Simulation summary

* HfNbC2 in P4/mmm, titanium dopant on a hafnium site, on 1 of 8 sublattice sites: PET-OMAD-S (machine-learned potential) substitution energy 0.21 eV
* CaPbS2 in R-3m, (11-20)-oriented surface, 4.1 Å thin film: DFT-PBE (remark: doubtful: it includes the strain energy of another functional's geometry) surface energy 0.43 J/m²
* CaLi2 in I4/mmm, (100) surface, 17.1 Å film: PW91 density of states within about 0.2 eV of the Fermi level 0.782 states/eV per atom
* wurtzite CdTe in P63mc, (10-10) surface, 7.9 Å film: PBE+D3(BJ) ionization potential 5.26 eV [measured: CdTe (F-43m): ionisation energy 5.8 eV]